Compound	Symmetry	Method	Result
Zn2Mo3N	P4_132	r2SCAN	bare conduction-electron plasma energy Ep 2.25 eV; total solar absorptance of an opaque surface 40 %; luminous transmittance of a 10 nm thick film 21 %; mean imaginary part of the interband dielectric function from 800 to 2500 nm 60
Ga2Ag3Sr	C2/m	r2SCAN	number of electrons in occupied 4d states per Ag atom 9.8; normalized first moment of the occupied Ag 4d projected density of states about EF -5.06 eV; number of electrons in occupied 4s states per Ga atom 1.5; normalized first moment of the occupied Ga 4s projected density of states about EF -6.39 eV; number of electrons in occupied 4p states per Ga atom 2.7; normalized first moment of the occupied Ga 4p projected density of states about EF -2.38 eV
MgSrBaAs2	Cmc2_1	r2SCAN with spin–orbit coupling	SOC-induced split-off energy of the valence band 0.17 eV; SOC-induced valence-band spin splitting 0.00 meV; linear-in-k valence-band spin-splitting parameter 0.21 eV Å; energy separation of the spin-split conduction bands 0.00 meV; spin-splitting coefficient α for conduction electrons 0.06 eV Å
PdIr2Hf	P4/mmm	r2SCAN	ε2 at 3 eV excluding the intraband (Drude) term 32; ε2 at 5 eV excluding the intraband (Drude) term 13
La2Ir5Ge4	Fmmm	r2SCAN	real relative permittivity (n² − k²) at 633 nm 0.15; imaginary part of the relative permittivity at 633 nm 16
CuDy2Ge4O12	P-1	r2SCAN shifted to the HSE06 gap	n(0) 1.74; optical permittivity ε_opt 3.03; refractive index at a wavelength of 589 nm 1.76; static electronic birefringence 0.065; Δn at 589 nm 0.070; Abbe's number 56
Bi4Au2YLa	P4mm	r2SCAN+rVV10	mean net atomic charge of La from Bader analysis 1.47 e; mean net atomic charge of Y from Bader analysis 1.69 e; mean net atomic charge of Au from Bader analysis -0.77 e; mean net atomic charge of Bi from Bader analysis -0.40 e
NiCo3Si4	R3	r2SCAN	calculated band gap 0.0 eV
PbLiCsCl4	P2_1/m	r2SCAN+rVV10	VB1–VB2 splitting 0.00 eV
BaAgPuO5	C2/c	r2SCAN+U	Pu–O nearest-neighbor distance 1.87 Å; Ag–O nearest-neighbor distance 2.16 Å; Ba–O nearest-neighbor distance 2.66 Å
Ag2ScO4	C2/c	r2SCAN	mean net atomic charge of Ag from Bader analysis 0.99 e; mean net atomic charge of Sc from Bader analysis 2.15 e; mean net atomic charge of O from Bader analysis -1.04 e
Cu2TiMg	Fm-3m	r2SCAN	reflectance at a wavelength of 450 nm 39 %; reflectance at a wavelength of 550 nm 46 %; reflectance at a wavelength of 633 nm 53 %; reflectance at a wavelength of 650 nm 54 %